DFT results

crystal, system, method, remark, result
"hydroxylated (101) surface of α-cristobalite SiO2, 4.9 OH nm⁻², all single silanols", "reaction O-Hf(C5H5)(NMe2)(OH)* + H2O → O-Hf(C5H5)(OH)2* + HNMe2 (co-reactant's ligand exchange; following O-H* + HfCp(NMe2)3 → O-Hf(C5H5)(NMe2)2* + HNMe2 and then O-Hf(C5H5)(NMe2)2* + H2O → O-Hf(C5H5)(NMe2)(OH)* + HNMe2; the grafted Hf is bonded to one O of the surface), surface supercell of 1.63 nm²", transition-state theory on HSE06-D3(BJ)//r²SCAN+rVV10, r2SCAN+rVV10 missed its lab check on barriers, "log10 of the rate of crossing the barrier in s⁻¹ (from the gas at 1 Torr, per free site, 100 °C) 4.7; log10 of the rate of crossing the barrier in s⁻¹ (from the gas at 1 Torr, per free site, 200 °C) 3.8; log10 of the rate of crossing the barrier in s⁻¹ (from the gas at 1 Torr, per free site, 300 °C) 3.2; log10 of the rate of crossing the barrier in s⁻¹ (from the gas at 1 Torr, per free site, 400 °C) 2.8; log10 of the rate constant of crossing the barrier in s⁻¹ (from the adsorbed state, 100 °C) 7.3; log10 of the rate constant of crossing the barrier in s⁻¹ (from the adsorbed state, 200 °C) 8.1"
otherwise H-covered Si(001)-2×1 with unrebonded SB steps, "reaction Si2H6(g) → Si2H5* + H* (dissociative adsorption) at two neighbouring atoms of a step's edge (bare Si and bare Si), 4.73 nm² cell", transition-state theory on HSE06-D3(BJ)//r²SCAN+rVV10, r2SCAN+rVV10 missed its lab check on barriers; a spin crossing wasn't calculated; its electronic state is in doubt, "log10 of the rate of crossing the barrier in s⁻¹ (from the gas at 1 Torr, per free site, 600 °C) 4.2; log10 of the rate of crossing the barrier in s⁻¹ (from the gas at 1 Torr, per free site, 800 °C) 3.9; log10 of the rate of crossing the barrier in s⁻¹ (from the gas at 1 Torr, per free site, 1000 °C) 3.7; log10 of the rate constant of crossing the barrier in s⁻¹ (from the adsorbed state, 400 °C) 11.0; log10 of the rate constant of crossing the barrier in s⁻¹ (from the adsorbed state, 600 °C) 11.2; log10 of the rate constant of crossing the barrier in s⁻¹ (from the adsorbed state, 800 °C) 11.3"